Calculated properties

Q: What does r2SCAN with HSE06 band edges give for C on P's site in Ca3Ge2P4 in P21/c (site 4e at 0.04 0.69 0.22) (remark: further charges may be stable)?
A: The no. of unpaired electrons for defect charge 0 is 1 and the no. of unpaired electrons for defect charge -1 is 0.00.

Q: What does r2SCAN+rVV10 with HSE06 band edges give for a Vac<sub>Te</sub> center in monoclinic Cu<sub>2</sub>MgSSiTe<sub>3</sub> in Cm (2a site (0.63, 0, 0.2), most favorable growth conditions for the defect) (remark: further charges may be stable)?
A: The formation energy in the +2 charge state with the Fermi level at the valence band maximum is 2.03 eV, the formation energy in the +1 charge state with the Fermi level at the valence band maximum is 2.28 eV and the formation energy in the 0 charge state with the Fermi level at the valence band maximum is 2.44 eV.

Task: estimate the r²SCAN result for a randomly mixed alloy of B<sub>x</sub>Ga<sub>1−x</sub>P (x = 0.967) in P6<sub>3</sub>mc.
Answer: atomic volume 11.9 Å³ per atom

Task: estimate the r2SCAN with HSE06 band edges result for a Vac<sub>P</sub> center in monoclinic As<sub>2</sub>LaP<sub>3</sub> in P2<sub>1</sub>/m (Wyckoff site 2e at 0.28, 0.25, 0.93, growth conditions giving the lowest defect formation energy).
Answer: ΔH<sub>f</sub> (E<sub>F</sub> = E<sub>VBM</sub> + E<sub>g</sub>/2) 0.71 eV

Q: What does r2SCAN with HSE06 band edges give for a Vac<sub>N</sub> center in tetragonal Al<sub>2</sub>BeN<sub>4</sub>Si in I-42m?
A: The no. of unpaired electrons for defect charge +3 is 0.00, the no. of unpaired electrons for defect charge +2 is 1, the no. of unpaired electrons for defect charge +1 is 0.00 and the no. of unpaired electrons for defect charge 0 is 1.

Task: estimate the r2SCAN+rVV10 result for orthorhombic scandium oxide bromide (ScOBr) in Pmmn.
Answer: d<sub>NN</sub>(Sc–O) 2.07 Å and d<sub>NN</sub>(Sc–Br) 2.65 Å

Q: What does r2SCAN+rVV10 with HSE06 band edges give for a Vac<sub>Ca</sub> center in trigonal Ca<sub>2</sub>P<sub>2</sub>Sr in P-3m1?
A: The (1-/2-) charge transition level above the VBM is 0.69 eV and the (1-/2-) charge transition level below the CBM is 1.63 eV.

Task: estimate the r2SCAN with HSE06 band edges result for a Nb<sub>Mo</sub> center in monoclinic FMoO<sub>4</sub>Tm in C2/m (remark: further charges may be stable; 4f levels left out).
Answer: acceptor ionization energy (0/1-) 1.60 eV and (0/1-) charge transition level below the CBM 3.62 eV

Q: What does r2SCAN+rVV10 with HSE06 band edges give for Si vacancy in Ba2SiSe4 in P21/m (in the growth that favours it most)?
A: The formation energy in the +2 charge state with the Fermi level at the valence band maximum is 0.26 eV, the formation energy in the +1 charge state with the Fermi level at the valence band maximum is 0.65 eV, the formation energy in the 0 charge state with the Fermi level at the valence band maximum is 1.50 eV, the formation energy in the -1 charge state with the Fermi level at the valence band maximum is 2.99 eV, the formation energy in the -2 charge state with the Fermi level at the valence band maximum is 4.19 eV and the formation energy in the -3 charge state with the Fermi level at the valence band maximum is 6.47 eV.

Task: estimate the r2SCAN+rVV10 result for anti-K2NiF4-type Ba<sub>4</sub>Bi<sub>2</sub>O(001) surface (Ba termination above Bi).
Answer: γ<sub>surf</sub> 0.40 J m-2

Task: estimate the r²SCAN result for TiP-type zirconium monophosphide.
Answer: calculated band gap E<sub>g</sub> 0.00 eV

Q: What does r2SCAN+rVV10 give for orthorhombic Au<sub>2</sub>BaGeSe<sub>4</sub>(010) surface in I222 (2 Se termination above BaAu<sub>2</sub>Ge)?
A: The mean tensile surface stress (τ<sub>11</sub> + τ<sub>22</sub>)/2 is 0.7 N/m.